Calculated properties

At the PBE+U level, Na4FeGaO5 (No. 63) shows a ΔEf of -1.80 eV/atom.

At the SevenNet-l3i5 (machine-learned potential) level, BaPbHf2O6 (No. 123) shows a VRH shear modulus G of 87.26 GPa, a polycrystalline Young's modulus (Hill) of 221.6 GPa, a single-crystal elastic constant C11 of 307.6 GPa, a single-crystal elastic constant C12 of 88.05 GPa, a single-crystal elastic constant C13 of 85.17 GPa and a single-crystal elastic constant C33 of 309.3 GPa.

At the LDA level, CeCu3GaAl (P2/m) (+2.4% biaxial strain in the (010) plane, other dimensions held) (remark: doubtful) shows an electronic density of states near the Fermi level (within about 0.2 eV) of 1.155 states/eV per atom.

According to MACE-MPA-0 (machine-learned potential), CaSrRu2O6 (No. 225) has a lowest zone-center optical phonon frequency (negative if imaginary) of -230.0 cm-1.

According to WC, Ti2Ni2GeSi (P21/m) (-0.5% biaxial strain in the (010) plane) (remark: doubtful: the average over energy may be far from the value at the Fermi level itself, and can even change the other way) has an electronic density of states near the Fermi level (within about 0.4 eV) of 0.555 states/eV per atom.

At the PBE+D2 level, pyrite-type SnO2 (remark: doubtful: it includes the strain energy of another functional's geometry) shows a ΔEf of -1.73 eV/atom. In the lab, SnO2 (tetragonal, P42/mnm) shows a formation enthalpy of -577.6 kJ/mol (298.15 K).

According to PBEsol, WTi3C4 (No. 166) ((0001) biaxial strain, ε = +1%) has an electronic density of states near the Fermi level (within about 0.2 eV) of 0.281 states/eV per atom, an E(ε) − E(0) of 3.724 meV atom⁻¹ and a ⟨σ∥⟩ (tension positive) of 5.906 GPa.

At the PBEsol level, MoCo2 (No. 227) ((001) biaxial strain, ε = +1.2%) shows a volumetric mass density of 9.993 g/cm^3, a mean NN distance of 2.443 angstrom, a shortest bond length from Co to its first coordination sphere of 2.316 angstrom, a longest Co bond length in the first coordination shell of 2.342 angstrom and an εzz (z normal to the (001) plane) of -0.982 %.

At the LDA level, Ti (P6/mmm) (+1.6% biaxial strain in the (11-20) plane, other dimensions held) shows a mean NN distance of 2.656 angstrom, a shortest bond length from Ti to its first coordination sphere of 2.577 angstrom and a longest Ti bond length in the first coordination shell of 2.963 angstrom.

At the MACE-MPA-0+D3(BJ) (machine-learned potential) level, AuCu7O4 (No. 10) shows a lowest zone-center optical phonon frequency (negative if imaginary) of 43.39 cm-1.

According to PBE, ZnTe (F-43m) (+1.5% uniaxial strain along [110]) has a volumetric mass density of 5.393 g/cm^3, a mean NN distance of 2.677 angstrom, a shortest bond length from Zn to its first coordination sphere of 2.677 angstrom, a longest Zn bond length in the first coordination shell of 2.688 angstrom and an average lateral strain of -0.399 %. In experiments on unstrained ZnTe (cubic, F-43m), the density is 5.636 g/cm³ (single crystal, 298 K).

According to PBEsol0, TlGaSSe (No. 156) ((0001) biaxial strain, ε = +2.25%) (remark: doubtful: the step to a band edge, which was taken from another method's bands, may not hold here) has a calculated band gap of 0.80 eV.

At the r2SCAN level, MgZn2Te3 (No. 44) (+3% biaxial strain in (001), no Poisson relaxation) shows a mean NN distance of 2.719 angstrom, a shortest bond length from Mg to its first coordination sphere of 2.822 angstrom and a longest Mg bond length in the first coordination shell of 2.860 angstrom.

According to LDA, WPtP2F2 (P3m1) (at 1.5 GPa) (remark: doubtful) has an electronic density of states near the Fermi level (within about 0.2 eV) of 0.319 states/eV per atom.

At the PBEsol level, Fe2Ni5 (R-3m) (+0.75% biaxial strain in the (11-20) plane) shows an electronic density of states near the Fermi level (within about 0.2 eV) of 1.369 states/eV per atom, a degree of spin polarisation around EF of -57.47 %, a largest on-site spin moment of 2.384 μ_B, an E(ε) − E(0) of 1.368 meV atom⁻¹ and a ⟨σ∥⟩ (tension positive) of 2.827 GPa.

At the PBEsol level, CaHgF4 (No. 65) shows a ΔEf of -2.64 eV/atom.